HSE06 run on C on O's site near the interface of amorphous HfO2 on amorphous InGaZn4O7, 3.7 Å into the amorphous InGaZn4O7 from interface 1 (remark: one site in one model; a metastable level; the glass itself may hold the carrier; a nearby site is lower; a lower state of another sort isn't counted; includes a wider rearrangement of the stack; this method missed its lab check) finished: ε(+6/+5) − E_VBM, a-InGaZn4O7 = 2.17 eV
HISS run on W on Zn's site with added H near the interface of amorphous Al2O3 on amorphous InGaZn4O7, 6.9 Å into the amorphous InGaZn4O7 from interface 1 (remark: one site in one model; the glass itself may hold the carrier; a lower state of another sort isn't counted; not checked against measurements) finished: ε(+4/+3) − E_VBM, a-InGaZn4O7 = 3.35 eV